When HgCdAsCl (space group P3m1) (at p = 1.5 GPa) is calculated with r2SCAN, the calculated VBM–CBM gap is 0.00 eV.
When Al2ScGaO6 (space group I-42m) is calculated with mBJ, the calculated VBM–CBM gap is 3.78 eV.